Compound & Symmetry & Theory & C$_{11}$ [GPa] & C$_{12}$ [GPa] & C$_{13}$ [GPa] & C$_{22}$ [GPa] & C$_{23}$ [GPa] & C$_{33}$ [GPa] \\
\hline
MoAlB$_{4}$ & Immm & r²SCAN & 610 & 134 & 92.5 & 607 & 127 & 412 \\